Calculated properties

- GaN, Al_Ga–N_i complex, charge 0, spin 1/2, about C1 symmetry, nucleus: Ga with 4 N at 1.86 to 1.93 Å, 1.86 Å from the atom with the most spin: r²SCAN on HSE06 geometries quadrupole coupling eQVzz/h of ⁶⁹Ga 12.1 MHz, net spin on the atom (in its Voronoi cell) -0.002 electrons